DFT results

C₁₈H₁₆N₄O (C2/c)
functional: r2SCAN+rVV10 shifted to the HSE06 gap
refractive index at 589 nm in a direction 54° from the a axis: 1.71
refractive index n along [010] at λ = 589 nm: 1.76
589 nm refractive index for polarization 31° off the c-axis: 2.31

Cu8Fe2O5(PO4)4 (C2)
functional: r2SCAN+U shifted to the HSE06 gap
refractive index n along [010] at λ = 589 nm: 2.10
refractive index at 589 nm in a direction 9° from the a axis: 2.15
refractive index at 589 nm approximately along c*: 2.30

Rb3Bi2InS6 (C2/m)
functional: r2SCAN+rVV10 shifted to the HSE06 gap
index of refraction at 589 nm for light polarized perpendicular to the ab-plane: 2.61
RI at 589 nm (along a): 2.92
refractive index n along [010] at λ = 589 nm: 2.92

InRhO₃ perovskite
functional: r2SCAN shifted to the HSE06 gap
RI at 589 nm (along a): 2.85
refractive index n along [010] at λ = 589 nm: 2.91
refractive index at 589 nm for light polarized along c: 2.83

AcFe₃(BO₃)₄ (R32)
functional: r2SCAN+U shifted to the HSE06 gap
n(E ⊥ c) at 589 nm: 2.01
refractive index at 589 nm for light polarized along c: 1.92

Rb₄PdO₂ (R3̄m)
functional: r2SCAN+rVV10 shifted to the HSE06 gap
n(E ⊥ c) at 589 nm: 2.15
refractive index at 589 nm for light polarized along c: 2.13

paulmooreite (Pb₂As₂O₅)
functional: r2SCAN shifted to the HSE06 gap
refractive index at 589 nm in a direction 9° from the a axis: 2.16
refractive index n along [010] at λ = 589 nm: 2.18
refractive index at 589 nm approximately along c*: 2.23

Na₈Sb₂Po (Immm)
functional: r2SCAN shifted to the HSE06 gap + SOC
RI at 589 nm (along a): 3.19
refractive index n along [010] at λ = 589 nm: 3.28
refractive index at 589 nm for light polarized along c: 3.19

K₂PbSnBr₆ (R3)
functional: r2SCAN+rVV10 shifted to the HSE06 gap
n(E ⊥ c) at 589 nm: 2.24
refractive index at 589 nm for light polarized along c: 2.21

BaCdOSe (P6₃mc)
functional: r2SCAN+rVV10 shifted to the HSE06 gap
n(E ⊥ c) at 589 nm: 2.41
refractive index at 589 nm for light polarized along c: 2.20

BaPbP₂O₇ (Pnma)
functional: r2SCAN shifted to the HSE06 gap + SOC
RI at 589 nm (along a): 1.76
refractive index n along [010] at λ = 589 nm: 1.77
refractive index at 589 nm for light polarized along c: 1.77

NaCr₂Cl₆ (C2/m)
functional: r2SCAN+U shifted to the HSE06 gap
refractive index n along [010] at λ = 589 nm: 1.73
refractive index at 589 nm approximately along c*: 1.91
refractive index at 589 nm in a direction 5° from the a axis: 2.00

AgPuF₆ (P3̄1c)
functional: r2SCAN shifted to the HSE06 gap
n(E ⊥ c) at 589 nm: 2.63
refractive index at 589 nm for light polarized along c: 3.23

K2PtU3O12 (R-3m)
functional: r2SCAN shifted to the HSE06 gap
n(E ⊥ c) at 589 nm: 2.12
refractive index at 589 nm for light polarized along c: 2.23

Ag₂SnTe₂ (Pm)
functional: r2SCAN+rVV10 shifted to the HSE06 gap
refractive index at 589 nm in a direction 27° from the a axis: 4.16
refractive index n along [010] at λ = 589 nm: 4.07
589 nm refractive index for polarization 43° off the c-axis: 4.88

RbNpO₄ (P2₁/c)
functional: r2SCAN shifted to the HSE06 gap + SOC
refractive index at 589 nm in a direction 24° from the a axis: 2.01
refractive index n along [010] at λ = 589 nm: 2.04
589 nm refractive index for polarization 25° off the c-axis: 2.11